DFT results

When C15 HfMo₂ is calculated with r²SCAN, the perceptual lightness L* is 84, the redness (a*) is -2, the b* is 1 and the CIELAB chroma is 2.

We ran r²SCAN on YHfIn₆ (P4/mmm, No. 123) and found that its perceptual lightness L* is 85, its redness (a*) is -3, its b* is 2 and its CIELAB chroma is 4.

We ran r²SCAN on TiRh₆Ir (Fm-3m, No. 225) and found that its perceptual lightness L* is 89, its redness (a*) is 1, its b* is 2 and its CIELAB chroma is 3.

We ran r²SCAN on BaPt₅ (P6/mmm, No. 191) and found that its perceptual lightness L* is 83, its redness (a*) is -1, its b* is -1 and its CIELAB chroma is 1.

When YSc2Pt9 (P4/mmm) is calculated with r²SCAN, the perceptual lightness L* is 82, the redness (a*) is -3, the b* is -3 and the CIELAB chroma is 5.

When TmOsB₂ (Pnma, No. 62) is calculated with r²SCAN, the perceptual lightness L* is 74, the redness (a*) is 0.00, the b* is 2 and the CIELAB chroma is 2.

When CaCuAs2 (Cmcm) is calculated with r²SCAN, the perceptual lightness L* is 72, the redness (a*) is 5, the b* is 6 and the CIELAB chroma is 8.

When Zr₆ZnSn₂ (P-62m, No. 189) is calculated with r²SCAN, the perceptual lightness L* is 75, the redness (a*) is 2, the b* is 6 and the CIELAB chroma is 6.

When Y₃Pt₄Ge₂ (C2/m, No. 12) is calculated with r²SCAN, the perceptual lightness L* is 72, the redness (a*) is 8, the b* is 1 and the CIELAB chroma is 8.

We ran r²SCAN on TiNb₃V₈ (P3m1, No. 156) and found that its perceptual lightness L* is 84, its redness (a*) is -2, its b* is 3 and its CIELAB chroma is 4.

When LaPdBi (P6₃/mmc, No. 194) is calculated with r²SCAN+rVV10, the perceptual lightness L* is 74, the redness (a*) is 3, the b* is 4 and the CIELAB chroma is 5.

We ran r²SCAN on La₄Ni₂Ga₅ (P2/m, No. 10) and found that its perceptual lightness L* is 80, its redness (a*) is -2, its b* is 2 and its CIELAB chroma is 3.

We ran r²SCAN on CaMg₅Pd₂ (Immm, No. 71) and found that its perceptual lightness L* is 91, its redness (a*) is 0.00, its b* is 7 and its CIELAB chroma is 7.

We ran r²SCAN on Ni₂GaAl₂ (P-3m1, No. 164) and found that its perceptual lightness L* is 73, its redness (a*) is 3, its b* is 5 and its CIELAB chroma is 6.

When YbCuBi (P6₃/mmc, No. 194) is calculated with r²SCAN, the perceptual lightness L* is 80, the redness (a*) is -2, the b* is 1 and the CIELAB chroma is 2.

When YCu₂Zn (Pnma, No. 62) is calculated with r²SCAN, the perceptual lightness L* is 79, the redness (a*) is 4, the b* is 0.00 and the CIELAB chroma is 4.